DFT results

We ran DFT-r2SCAN on Fe3GeTi2 in P6_3/mmc and found that its main component V_zz of the EFG tensor at Ge is -6.01 ×10²¹ V/m², its EFG asymmetry parameter η at the Ge site is 0.00, its magnitude of C_Q(Ge) is 28.5 MHz and its maximum germanium nuclear quadrupole resonance (NQR) frequency is 4.75 MHz.
We ran r2SCAN+rVV10 on C13H19ClINO in P-1 and found that its main component V_zz of the EFG tensor at Cl is 35.3 ×10²¹ V/m², its EFG asymmetry parameter η at the Cl site is 0.10, its magnitude of C_Q(Cl) is 69.7 MHz and its maximum chlorine nuclear quadrupole resonance (NQR) frequency is 34.9 MHz.